With r2SCAN+rVV10, we obtain for the band of the Mo-N stretch of N bonded to two C and Mo (3 modes per cell) at the reacting site before the step O-Mo(NMe2)3* → O-MoH(NMe2)2* + MeN=CH2 (earlier: Mo(NMe2)4 binds at O-H and loses NMe2 as HNMe2) on hydroxylated α-cristobalite SiO2(101) (single silanols, 4.9 OH/nm²) (slab model with a cell area of 1.6 nm²) (remark: less sure, as it couples to atoms that were held) a share of the named motion in the band of 40 %.